First-principles data

[G0W0@r²SCAN (with r²SCAN's spin-orbit coupling added)] cubic RhBiTe [P213]: computed lowest direct energy gap at the G0W0 level including spin–orbit interaction = 0.82 eV, computed G₀W₀+SOC gap difference Eg(direct) − Eg(fundamental) = 0.25 eV
[r²SCANh] cubic WBa3O6 [Fm-3m]: computed smallest direct gap = 3.99 eV, computed Eg^SOC = 3.93 eV, volumetric mass density = 6.67 g/cm³, energy relative to competing phases = 107 meV atom⁻¹
[Meep, on r²SCAN with the gap of HSE06] Ti2Gd2O7 pyrochlore, gap: HSE06: best focus (BF) difference between two pitches on the photomask = 13.4 nm, photomask dense-line image contrast = 100 %
[AMSET without the carriers' screening of phonons (r²SCAN's bands fitted to HSE06's, with spin-orbit coupling)] AgZnInTe3 [Cm]: electron drift mobility μ computed using AMSET at a carrier density of 10¹⁹ cm⁻³ and 600 K = 223 cm² V⁻¹ s⁻¹